Simulation summary

DFT-PBEsol gives a neutral vacancy on the Cu sublattice (V_Cu) in Ba2CuO2F2 (space group I4/mmm) (simulation box of 35 atoms) a near-Fermi-level density of states (DOS, window half-width ≈ 0.4 eV) of 0.152 states/eV per atom. r2SCAN+rVV10 gives an I dopant on a Se site (I_Se) (next to 1 Ag and 3 Cr) in Cr4AgZnSe8 (space group I-4m2) (site fraction 1/16) a near-Fermi-level density of states (DOS, window half-width ≈ 0.4 eV) of 0.241 states/eV per atom, a spin polarization around the Fermi energy of 53.73 %, a total magnetic moment per cell of 23.13 Bohr magnetons and a maximum local spin moment of 3.054 Bohr magnetons.